{"formula": "N-doped Σ7 (111) twist grain boundary in fcc Cu", "case": "solute concentration per unit boundary area: 0.86 nm⁻²", "xc": "DFT (PBEsol)", "remark": "the same calculation in r2SCAN missed its lab check", "segregation energy at the most stable site, relative to the most stable site in bulk Cu (negative = bound) [eV]": -0.67}
{"formula": "B diffusion along the Cu(111)/N-terminated TiN(111) coincidence interface", "case": "4:3 surface unit cells, twist angle 30°, in-plane strain in TiN of -2.4% and -2.4%", "xc": "DFT (PBEsol)", "remark": "the same calculation in r2SCAN missed its lab check; an idealized interface", "segregation energy from the energetically most favorable site in bulk copper (negative if exothermic) [eV]": -1.49}